Calculated properties

LDA on r2SCAN+rVV10 geometries predicts that tetragonal BaTiO$_{3}$ with a 180° domain wall parallel to (110) (with a and b clamped to SrTiO3) (remark: not checked against measurements; may not be converged with the cell's length) has a DW migration barrier (whole wall, one step) of 63.2 mJ/m². LDA on r2SCAN+rVV10 geometries predicts that tetragonal PbTiO$_{3}$ with a 180° domain wall parallel to (100) (held at its room-temperature lattice) (remark: not checked against measurements; may not be converged with the cell's length) has a DW migration barrier (whole wall, one step) of 106.6 mJ/m².